Simulation summary

A neutral V$_{\mathrm{S}}$ center (site 2 of 3) in trigonal Sn$_{2}$S$_{3}$Te [P3m1] (24-atom cell, from the pure elements) was studied in LDA (remark: doubtful: it includes the strain energy of another functional's geometry), where its defect formation enthalpy ΔH$_{f}$ equals 1.2 eV.
A neutral Ta-on-Co antisite (site 2 of 2) in TaWCo6 [P-6m2] (24-atom cell, from the pure elements) was studied in r2SCAN (remark: doubtful: it includes the strain energy of another functional's geometry), where its defect formation enthalpy ΔH$_{f}$ equals 1.6 eV.
Within LDA, a neutral Mg vacancy (site 2 of 2) in Mg3Zn2O5 [C2/m] (30-atom cell, from the pure elements) is found to have a defect formation enthalpy ΔH$_{f}$ of 7.8 eV.
A neutral Cu vacancy (3-fold site) in Cu2SnMoS6 [R3] (30-atom cell, from the pure elements) was studied in MACE-MPA-0 (machine-learned potential), where its defect formation enthalpy ΔH$_{f}$ equals 1.0 eV.
A neutral N vacancy in WC-type NbN [P-6m2] (36-atom cell, Nb-rich) was studied in r²SCAN+rVV10 (remark: doubtful: it includes the strain energy of another functional's geometry), where its defect formation enthalpy ΔH$_{f}$ equals 2.1 eV.
Within PBE, a neutral V$_{\mathrm{Se}}$ center in a sheet of PtSSe (36-atom cell, from the pure elements) (remark: doubtful: it includes the strain energy of another functional's geometry) is found to have a defect formation enthalpy ΔH$_{f}$ of 1.6 eV.
Within vdW-DF-cx, a neutral O$_{\mathrm{i}}$ center in tetragonal CoZnO$_{2}$ [P-4m2] (32-atom cell, from the pure elements) (remark: doubtful: it includes the strain energy of another functional's geometry) is found to have a defect formation enthalpy ΔH$_{f}$ of -1.2 eV.
A neutral V$_{\mathrm{Ge}}$ center in a sheet of GeBi$_{2}$Te$_{4}$ (28-atom cell, from the pure elements) was studied in PBEsol, where its defect formation enthalpy ΔH$_{f}$ equals 1.5 eV.
Within rev-vdW-DF2, a neutral C interstitial in hcp Ru [P63/mmc] (36-atom cell, from the pure elements) (remark: doubtful: it includes the strain energy of another functional's geometry) is found to have a defect formation enthalpy ΔH$_{f}$ of 2.5 eV.
A neutral V$_{\mathrm{N}}$ center (site 7 of 8) in monoclinic Ge$_{5}$SiN$_{8}$ [Pm] (28-atom cell, from the pure elements) was studied in PBE (remark: doubtful: it includes the strain energy of another functional's geometry), where its defect formation enthalpy ΔH$_{f}$ equals 2.0 eV.
A neutral Ta vacancy (next to 5 As, 3 P and 1 Ta) in Ta2As3P [Cm] (36-atom cell, from the pure elements) was studied in PBEsol, where its defect formation enthalpy ΔH$_{f}$ equals 4.5 eV.
Within PET-OMAD-S+D3(BJ) (machine-learned potential), a neutral Se$_{\mathrm{i}}$ center in chalcopyrite CuGaSe$_{2}$ (32-atom cell, from the pure elements) is found to have a defect formation enthalpy ΔH$_{f}$ of 2.0 eV.
A neutral Se$_{\mathrm{W}}$ center in trigonal NbWS$_{3}$Se [P3m1] (24-atom cell, from the pure elements) was studied in PBE+D3(BJ), where its defect formation enthalpy ΔH$_{f}$ equals 5.0 eV.
A neutral V$_{\mathrm{W}}$ center in trigonal WMoCSi [P3m1] (36-atom cell, from the pure elements) was studied in PBEsol, where its defect formation enthalpy ΔH$_{f}$ equals 3.2 eV.
A neutral O vacancy (site 3 of 3) in Mg3ZnO4 [P4/mmm] (under +1.6% of biaxial strain in the (001) plane, 32-atom cell, from the pure elements) was studied in LAK (remark: doubtful: it includes the strain energy of another functional's geometry), where its defect formation enthalpy ΔH$_{f}$ equals 6.1 eV.
A neutral C vacancy (site 2 of 2) in Ta6C2N [P312] (27-atom cell, from the pure elements) was studied in PBE (remark: doubtful: it includes the strain energy of another functional's geometry), where its defect formation enthalpy ΔH$_{f}$ equals 2.4 eV.